Calculated properties

When the reaction As-Se + HCl → As-Cl + H-Se of one molecule with one As-Se bond in a-As2Se3 (one site chosen for a low-lying TS, d(As–Se) = 2.42 Å, ∠As–Se–As = 105°, 3 Se on the attacked As, 2 As on the leaving Se) is calculated with r²SCAN on r²SCAN+rVV10 geometries (remark: the same calculation in r2SCAN+rVV10 missed its lab check on reaction energies; a learned potential made the glass; the attacked bond doesn't fully break), the reaction energy (from the free gas and the empty glass, negative if favourable) is 0.37 eV. We ran hybrid DFT (HSE06) on Be_{B}-Be_{B} in h-BN (at the measured lattice, charge +1, spin 3/2, about C1 symmetry, nucleus: Be with 4 N at 1.62 to 1.95 Å, part of the defect, 1.62 Å from the atom with the most spin) and found that its net p spin on the atom (in its PAW sphere) is -0.010 electrons. We ran ωB97M-V/SMD//B3LYP-D4 with no outer waters on the aqueous conversion of [La(C4H3O6)(H2O)6] (tricapped trigonal prismatic, singlet, ligand bound by 1 alcohol O, 1 alcohol OH and 1 carboxyl O, protonated at coordinated alcohol O) to [La(C4H3O6)(H2O)4] (capped trigonal prismatic, singlet, ligand bound by 1 alcohol O, 1 alcohol OH and 1 carboxyl O, protonated at coordinated alcohol O) (balanced by liquid water; ligand, in any protonation state: L-tartrate) (remark: not checked against measurements) and found that its standard Gibbs energy change at 25 °C is 2.7 kJ/mol. When aqueous SiH(SiH3)F-H (before any attack on the bond shown by the dash) is calculated with B3LYP-D4/C-PCM, the Si-H distance (bond to the leaving group) is 1.483 Å. We ran HSE06-D3(BJ)//r²SCAN+rVV10 on the reaction YCl3* + THF(g) → YCl3(THF)* at a top Y atom (originally bonded to 5 O) on clean Y2O3(111) surface of the bixbyite phase (simulation cell with a 1.94 nm² cross-section parallel to the surface) (remark: not checked against measurements; a state may be metastable) and found that its reaction energy of the ligand's uptake is -0.35 eV. We ran hybrid DFT (HSE06) on Al/P co-substituted Pca2₁ HfO2 (Al on 3.12% of cation sites, P on 3.12% of cation sites) (no applied stress, random alloy modelled by one Hf30AlPO64 SQS, single-domain, axis convention: 1 the longest axis, 3 parallel to P on the fluorite-referenced branch) (remark: not checked against measurements; a more distorted form of the stress-free polar phase is lower) and found that its piezoelectric constant e33 is -1.59 C/m², its piezoelectric constant e31 is -2.82 C/m², its piezoelectric constant e32 is -1.82 C/m², its piezoelectric constant e15 is -0.43 C/m² and its piezoelectric constant e24 is 0.59 C/m². We ran hybrid DFT (HSE06) on an Ir_{Ga} center in beta-Ga2O3 (neutral defect on the octahedrally coordinated Ga site) and found that its distance from Ir to O (the 4 nearest O) is 2.04 Å, its stretching force constant between Ir and O (the 4 nearest O) is 12.0 eV/Å², its distance from Ir to O (the 5th to 6th nearest O) is 2.07 Å and its stretching force constant between Ir and O (the 5th to 6th nearest O) is 9.6 eV/Å². When a Si vacancy near the SiO2/Si(111) interface (site with 4 bonded Si neighbours, 4.7 Å into Si from interface 2) is calculated with hybrid DFT (HSE06) (remark: one site in one model; this method missed its lab check), the isotropic Si-29 hyperfine coupling of the atom with the most spin (charge state -1) is -366.8 MHz. We ran TASK on r²SCAN+rVV10 geometries on HfS2 (P-3m1) with P on 1.04% of the S sites (3.1×10²⁰ cm⁻³) (bulk layered structure, periodically repeated neutral impurities, r2SCAN+rVV10 lattice of the pure host, spin-orbit coupling not included) (remark: not checked against measurements) and found that its shift on doping of the fourth-lowest level into which the valence band edge splits (minority spin) is 0.636 eV and its spectral weight of the fourth-lowest level into which the valence band edge splits (minority spin) is 13 %. When an O atom (bonded to 1 Ga and 3 Zn at 1.87 to 2.12 Å) in Ga-Zn-O in the amorphous phase (Ga:Zn at. ratio 1:2) (melt-quench model no. 4, without defects) is calculated with DFT (r2SCAN) (remark: such values missed their lab check; a learned potential made the glass; the sign means little, as η is near 1), the quadrupole coupling C_Q of ¹⁷O is 5.29 MHz and the field-gradient asymmetry η is 0.90. We ran r²SCAN+rVV10 on the band of the bend of OH bonded to Si (mixed with the Si-O stretch of OH bonded to Si; the 3rd highest in wavenumber of 3 such; 2 modes per cell) at the reacting site after the step O-H* + Si(nPr)(OMe)3 → O-Si(OMe)3* + C3H8 on OH-terminated α-cristobalite SiO2(101) with 4.9 single Si-OH groups per nm² (cell covering 1.6 square nanometres) (remark: such values missed their lab check in r2SCAN+rVV10; the product may have lower forms) and found that its harmonic wavenumber (intensity-weighted mean) is 906 cm-1. When an Ag_{Ti} center in tetragonal SrTiO3 (I4/mcm, #140) (charge -1, spin 1, about C1 symmetry, nucleus: Ti with 6 O at 1.84 to 2.06 Å, 3.9 Å from the atom with the most spin, mean of 3 alike) is calculated with DD-PBE0 on HSE06 geometries (remark: hardly checked against measurements for such a metal; some of the distortion may be the host's own), the isotropic ⁴⁷Ti hyperfine coupling a is -5.61 MHz and the axial ⁴⁷Ti hyperfine coupling b (A∥ = a + 2b) is -0.99 MHz. When gaseous Si(nPr)Cl (name: chloro(propyl)silicon) is calculated with G0W0@ωB97X-D3(BJ)//ωB97X-D3(BJ) (remark: not checked against measurements), the binding energy of occupied level 10 (counted from the highest, with levels of like energy grouped) is 22.4 eV, the binding energy of occupied level 11 (counted from the highest, with levels of like energy grouped) is 25.0 eV and the binding energy of occupied level 12 (counted from the highest, with levels of like energy grouped) is 25.2 eV. When nitrogen substituting for oxygen near the interface of amorphous SiO2 on amorphous InGaZnO4 (z = 6.3 Å into amorphous InGaZnO4, with z = 0 at interface 2) is calculated with TASK (remark: one site in one model; a metastable level in HSE06; the glass itself may hold the carrier; includes a wider rearrangement of the stack; an unsure charge correction; its depth differs with its charge; the same calculation in HSE06 missed its lab check), the transition level above valence band of amorphous InGaZnO4 (+4/+3) is 0.70 eV. We ran r²SCAN+rVV10 on a stepped Nb(110) surface with a single Cu adatom at a close-packed step (remark: this method missed its lab check on metal adatoms; the slab's magnetism may be an artefact) and found that its adsorption energy at the step's foot, from the free atom (negative if bound) is -4.265 eV. We ran DLPNO-CCSD(T)/CBS//B3LYP-D4 plus ωB97M-V/SMD solvation on Si–Si bond rupture on H₂O attack in aqueous medium (silicon represented by the cluster Si(SiH3)(OH)2–SiH3) (no extra explicit H2O, [etchant] = 1 M, direct route, no adduct) (remark: this method missed its lab check) and found that its Gibbs energy barrier at 25 °C (largest rise from the reactants or any minimum reached first) is 148.3 kJ/mol and its log10 of the Eyring rate per bond in s⁻¹ (25 °C, in pure water) is -13.2. When an O atom (bonded to 2 In and 2 Zn; 3.00 Å from the defect) at an O vacancy holding one H (charge +1; as H on metal; the missing O was bonded to 1 In, 1 Ga and 2 Zn; nearest metals Ga at 1.8 Å, Zn at 2.0 Å, In at 2.5 Å, Zn at 2.6 Å and Ga at 3.2 Å) in amorphous In-Ga-Zn oxide (In:Ga:Zn = 1:1:4) is calculated with DFT (r2SCAN) (remark: such values missed their lab check; a learned potential made the glass), the quadrupole coupling C_Q of ¹⁷O is -2.23 MHz and the field-gradient asymmetry η is 0.88. We ran DD-RSH-CAM on a Mn_{Ge} center in cristobalite-like GeSe2 (I-42d, #122) and found that its distance from the Mn atom to its nearest neighbour, Se (charge +1) is 2.53 Å, its displacement of the Mn atom from the lattice site (charge +1) is 0.07 Å, its distance from the Mn atom to its nearest neighbour, Se (charge 0) is 2.51 Å, its displacement of the Mn atom from the lattice site (charge 0) is 0.28 Å, its distance from the Mn atom to its nearest neighbour, Se (charge -1) is 2.51 Å and its displacement of the Mn atom from the lattice site (charge -1) is 0.02 Å. We ran optB88-vdW//rev-vdW-DF2 on Ir(CO)3(a) → Ir(CO)2(a) + CO(a) on the iridium (100) surface (remark: this method puts whole depositions too far uphill) and found that its reaction energy (each species adsorbed separately) is -0.30 eV. When an antiparallel bilayer of MgCl2 on PtSe2 halfway between AbC AcB and AbC BaC stacking (stacking written from the bottom layer up, anion sites capitalized, lattice mismatch fully accommodated by strain) is calculated with r²SCAN+rVV10 (remark: not checked against measurements), the energy relative to AbC AcB stacking is 10.25 meV per unit cell, the interlayer spacing between the facing atomic planes is 3.326 Å and the electrostatic potential step (vacuum above minus below) is 144.5 mV. We ran DFT (r2SCAN) on InAlP2 in the P-4m2 structure with 6.25% substitution of In by Ge (6.8×10²⁰ cm⁻³) (neutral dopants arranged periodically in an ordered alloy, fixed undoped r2SCAN cell, without spin-orbit interaction) (remark: not checked against measurements; other states lie between the host-like edges) and found that its theoretical change in the band gap on doping (between the host-like band edges) is -0.021 eV. We ran DFT (r2SCAN) on an O atom (bonded to 1 In and 2 Ga; 2.79 Å from the defect) at an O vacancy holding one H (charge -1; as H on metal; the missing O was bonded to 1 In, 1 Ga and 1 Zn; nearest metals In at 1.8 Å, Zn at 2.1 Å, Ga at 2.3 Å, In at 3.2 Å and In at 3.3 Å) in a-In–Ga–Zn–O with cation ratio In:Ga:Zn = 2:3:1 (remark: not checked against measurements; a learned potential made the glass; it may ionize in a larger cell; metals trap two of the electrons, and in HSE06 such forms are almost never as stable as charge +1; includes a lasting rearrangement of the glass; without the cell's charged background, about 0.2 eV higher per unit of positive charge; with the core hole its sign may differ) and found that its initial-state O 1s binding-energy shift (relative to its element's mean in the defect-free film) is 0.10 eV and its initial-state O 1s binding-energy shift (relative to the same atom without the defect) is -0.07 eV. We ran DD-r²SCAN on v_{Ga}-Al_{Zn} in indium gallium zinc oxide InGaZnO4 (P2/m, #10) (no cation disorder, net spin moment per supercell 1 μB in charge state -1 and 0 μB in charge state -2) (remark: one charge is never the lowest (negative U); the same atoms are lower as another defect; such barriers missed their lab check, and real ones can be far lower) and found that its classical capture barrier from the configuration-coordinate curves (electron capture at charge -1) is 0.06 eV, its Marcus capture barrier (electron capture at charge -1) is 0.10 eV and its Marcus capture barrier (hole capture at charge -2) is 0.13 eV. When a Zn atom (bonded to 4 O; 3.61 Å from the defect) at interstitial H (charge -1; as H on metal; nearest metals Zn at 1.6 Å, In at 2.2 Å, Zn at 2.6 Å, Ga at 2.7 Å and Ga at 3.1 Å) in a-In–Ga–Zn–O with cation ratio In:Ga:Zn = 1:3:6 is calculated with HSE06 on r²SCAN geometries (remark: such values missed their lab check; a learned potential made the glass; usually not the lowest form at this charge; includes a lasting rearrangement of the glass), the quadrupole coupling C_Q of ⁶⁷Zn is 21.6 MHz.